Simulation summary

amorphous InGaZnO4, In atom (bonded to 5 O; 3.67 Å from the defect) at an O vacancy holding one H (charge -1; as H on metal; the missing O was bonded to 2 Ga and 1 Zn; nearest metals Zn at 1.6 Å, Ga at 1.8 Å, Ga at 1.9 Å, Zn at 3.2 Å and In at 3.3 Å) | r2SCAN meta-GGA (remark: not checked against measurements; a learned potential made the glass; it may ionize in a larger cell; metals trap two of the electrons, and in HSE06 such forms are almost never as stable as charge +1; without the cell's charged background, about 0.2 eV higher per unit of positive charge; with the core hole its sign may differ) | initial-state In 1s core-level binding energy shift relative to the In average in the defect-free film: -0.38 eV | initial-state In 1s core-level binding energy shift relative to the same atom in the defect-free structure: 0.04 eV